TiAl2GaO6 (R3) | optB88-vdW | magnetic moment per atom: 0.10 μ_B/atom
CdTe | r²SCAN0 | calculated electronic band gap: 2.61 eV; vs measured: band gap 1.45 eV (bulk)
Zn$_4$TeSe$_3$ (P$\bar{4}$3m, #215) | GGA-PBE | density: 5.196 g/cm^3 | average nearest-neighbor distance ⟨d$_{NN}$⟩: 2.519 Å | a-axis length: 5.849 Å | average distance from Se to its 4 nearest neighbors: 2.504 Å | average distance from Te to its 4 nearest neighbors: 2.622 Å
Ca2Pd2Ge (Fdd2), (100) surface, 4.9 Å film | GGA-PBEsol | density of states within about 0.2 eV of the Fermi energy: 0.848 states/eV per atom